| formula | symmetry | case | theory | remark | volume [Å³/atom] |
|---|---|---|---|---|---|
| hafnium cobalt nickel germanide Hf4CoNi3Ge4 | I-42m, tetragonal | biaxial ε∥ = +1%, (001) plane | PET-OMat-S (machine-learned potential) | - | 15.8 |
| LaMnNP | P4/nmm, tetragonal | - | r2SCAN meta-GGA | doubtful | 15.0 |
| Kr | Fm-3m | at 1.5 GPa | BEEF-vdW | - | 42.3 |
| AlIn2N2P | Imm2, orthorhombic | - | r2SCAN meta-GGA | - | 16.6 |
| Sc5NbRu8In2 intermetallic | P2/m, monoclinic | - | N12 | - | 15.9 |
| GeSi6C3 | R3m | - | r2SCAN+rVV10 | - | 14.2 |
| K2Sb2TeSe3 | P1 | - | HSE06 hybrid DFT | - | 36.2 |
| vanadium nickel antimonide VNiSb | P6_3/mmc, hexagonal | - | r2SCAN meta-GGA | doubtful | 15.0 |
| Sr4N2FBr | R-3m, rhombohedral | - | DFT (PBEsol) | - | 21.1 |
| zirconium palladium silicide ZrPdSi | Pnma, orthorhombic | P = 4 GPa | DFT (PBEsol) | - | 15.7 |
| lithium uranium iron arsenide LiUFe4As4 | Cmmm, orthorhombic | - | PET-OMat-S (machine-learned potential) | - | 15.5 |
| La6FeCoSn2 | I4mm | - | DFT (PBEsol) | - | 27.9 |
| BaSr2S3 | C2/c | - | HSE06 hybrid DFT | - | 29.3 |
| Zn2Si2AsP2Sb | P1, triclinic | - | DFT (PBEsol) | - | 21.3 |
| YFeB | P4/nmm | - | r2SCAN+rVV10 | doubtful: it relaxed to a cell whose proportions differ from the given one's by over 8% | 15.7 |
| Cs2UO4 | Cmmm | +3% uniaxial strain along [100] | PBEsol+U | - | 26.5 |